DFT results

compound & system & theory & remark & result \\
\hline
free-standing (100) slab of polar orthorhombic (Pca21) HfO2 with 6 cation layers & P ∥ c, 2 HCl(ads) per face, 25 Å² cell & LDA on r2SCAN+rVV10 geometries & not checked against measurements & surface energy per unit area (mean of both faces, relative to the crystal and free HCl at 0 K) -0.34 J/m^2; excess energy over the bulk monoclinic (P21/c) polymorph and free HCl molecules at 0 K -41.8 meV per cation; energy of the uncleaved crystal above the bulk monoclinic phase (space group P21/c) 48.6 meV per cation; energy of adsorption on the initially bare film, per HCl (negative when energetically favoured) -1.779 eV \\
a free-standing (-101) film of 8 cation layers cut from monoclinic (P21/c) Hf0.5Zr0.5O2 & Hf and Zr in alternate planes, with 1 × (O replaced by NH) on each face per 35 Å² cell & r2SCAN+rVV10 & not checked against measurements & surface energy per unit area (mean of both faces, relative to the crystal and free NH3 and H2O at 0 K) 2.20 J/m^2; E_form referenced to monoclinic P21/c bulk and free molecular NH3 and H2O at 0 K 602.4 meV per cation; ΔE per O → NH substitution vs. the bare slab (NH3 in, H2O out, negative if favorable) 1.045 eV \\
a free-standing (001) film of 6 cation layers cut from polar orthorhombic (Pca21) ZrO2 & polar axis c, with 1 × (NH2⁻ added on the positive face and H⁺ added on the negative face) per 27 Å² cell & r2SCAN+rVV10 & not checked against measurements & surface energy per unit area (mean of both faces, relative to the crystal and free NH3 at 0 K) 1.58 J/m^2; excess energy over the bulk monoclinic (P21/c) polymorph and free NH3 molecules at 0 K 473.5 meV per cation; energy of the uncleaved crystal above the bulk monoclinic phase (space group P21/c) 34.8 meV per cation \\